DFT results

| crystal | space group | functional | remark | result |
|---|---|---|---|---|
| MnFe(PO4)2 | P21/m | r²SCAN+U shifted to the HSE06 gap | - | n(589 nm) at 28° from the a axis 1.86; n (E ∥ b, λ = 589 nm) 1.97; RI at 589 nm (29° from the c axis) 2.01 |
| K5ScO4 | Pmmn | r2SCAN | - | E_above_hull 14 meV/atom; cohesive energy 3.89 eV atom⁻¹; crystallographic density D_x 2.44 g/cc |
| La2Cu4SnGe3 | P-4m2 | r2SCAN | - | DOS at the Fermi level (SOC included) 0.36 per eV per atom |
| RbZn₁₃ intermetallic | Fm3̄c, no. 226 | r2SCAN | metallic, and in good metals electrons carry most of the heat | bulk-to-shear modulus ratio 1.24; longitudinal sound velocity 4.78 km/s; v_t 2.98 km/s; average sound speed v_avg 3.28 km/s; Debye temperature 386 K; minimum lattice thermal conductivity 0.93 W/m·K |
| In₁₁Sb₃O₂₄ | P1, no. 1 | r2SCAN | - | elastic stiffness C44 50.8 GPa; elastic stiffness C55 64.0 GPa; elastic stiffness C66 59.8 GPa; elastic stiffness C14 -1.9 GPa; elastic stiffness C15 -16.4 GPa; elastic stiffness C16 2.9 GPa |
| La₄PtCu₃ intermetallic | Pmm2, no. 25 | r2SCAN | - | density of states at the Fermi energy 0.85 per eV per atom |
| rubidium lead plutonium sulfide (Rb₃Pb₂PuS₆) | C2/m, no. 12 | r²SCAN+rVV10 | - | mean Bader charge on rubidium atoms 0.80 e; mean Bader charge on lead atoms 1.07 e; mean Bader charge on plutonium atoms 1.96 e; mean Bader charge on sulfur atoms -1.08 e |
| RhZn₃Ga intermetallic | P2₁3, no. 198 | r2SCAN | - | real part ε_1 of the complex permittivity for 633 nm light 0.63; optical dielectric constant (imaginary part, 633 nm) 24 |
| iron zinc antimonide (FeZnSb₆) | C2/m, no. 12 | r²SCAN+rVV10 | - | density of states at the Fermi energy 0.48 per eV per atom |
| Zr₄Co₂AsP | Pm, no. 6 | r2SCAN | - | mean Bader charge on zirconium atoms 1.48 e; mean Bader charge on cobalt atoms -1.36 e; mean Bader charge on arsenic atoms -1.53 e; mean Bader charge on phosphorus atoms -1.66 e |
| magnesium manganese selenide (MgMnSe₂) | R3̄m, no. 166 | r²SCAN shifted to the HSE06 gap | - | theoretical offset of the absorption onset above the band gap 0.50 eV; absorption threshold for vertical transitions at α = 10 μm⁻¹ 3.28 eV; absorption coefficient at 589 nm from direct transitions 0.00 per μm; η_max of an ideal 0.5 μm thick solar cell (direct transitions only) 5.6 % |
| Zr2MoPd | P4/mmm | r2SCAN | - | volume-specific absorption cross-section σ_abs/V of a small sphere in H₂O (400–700 nm) 12 μm²/μm³; volume-specific absorption cross-section σ_abs/V of a small sphere in H₂O (700–1350 nm) 4.7 μm²/μm³ |